{"compound": "TlTaF6 (thallium tantalum fluoride)", "space_group": "R-3m, No. 166", "system": "(11-20) face, 7.8 Å film", "method": "HSE", "calculated band gap [eV]": 6.4}
{"compound": "FeCl3 (iron chloride)", "space_group": "P1, No. 1", "system": "substitutional Se on the Cl site (site 3 of 6), 1 in 24", "method": "BEEF-vdW", "calculated widest gap near the Fermi level [eV]": 0.526, "calculated gap between filled and empty levels [eV]": 0.526}